monoclinic HfO2, oxygen divacancy, on O bonded to 4 Hf at 2.20 Å on average and O bonded to 4 Hf at 2.20 Å on average, magnetization 1 μB per cell at charge -1 and 0 μB per cell at charge -2 | DD-r2SCAN (remark: the spin is unsure; a lower electronic state was found; the host also self-traps holes; such values missed their lab check) | vertical emission energy if radiative (hole capture at charge -2): 5.21 eV | vertical photoionization energy (hole release from charge -1): 6.49 eV